DFT results

L12 UAl3, (111) surface, 4.9 Å film by LDA (remark: not the ground state) → magnetic moment 0.61 μB per atom
Ca2ScAg3 (P4/mmm), Pd_Ag (13-fold site), 16.7% Pd by r²SCAN → lattice constant a 3.529 Å, lattice constant c 10.93 Å, mean distance from the doped site to its 13 nearest neighbours 3.187 Å, change in volume per atom -1.917 %
Pd3Ni7 (C2/m), (100) surface, 19.1 Å film by r²SCAN → density of states within about 0.2 eV of the Fermi level 1.116 states/eV per atom, spin polarisation near the Fermi level -77.86 %, largest spin moment on one atom 1.048 μB
CoNiCu (P4mm), (110) surface, 3.5 Å film by PBEsol → surface energy 2.38 J/m²
CePtIn (P-62m), (10-10) surface, 13.0 Å film by MACE-MPA-0 (machine-learned potential) → surface energy 1.09 J/m²
In5AlN3As3 (Cm) by r2SCAN+D4 → density of states within about 0.4 eV of the Fermi level 0.047 states/eV per atom
VFe2Pd2Pt4 (Cm) by r²SCAN (remark: doubtful) → formation energy -0.38 eV per atom
La8Te11S (C2) by r²SCAN → electron effective mass 0.51 electron masses
ordered HgSe0.5Te0.5 (P3m1), P_Te (site 1 of 3), 1 in 9 by r²SCAN → substitution energy 0.96 eV
LaPd2Hg2 (Fmmm) by BEEF-vdW → volume 23.9 Å³ per atom
ordered Cd0.5Zn0.5S (P-4m2) by LDA (remark: doubtful: it includes the strain energy of another functional's geometry) → formation energy -0.77 eV per atom
BiCrO3 (Pnma) by HSE06 (remark: not the ground state) → lattice constant a 5.574 Å, lattice constant b 7.712 Å, lattice constant c 5.383 Å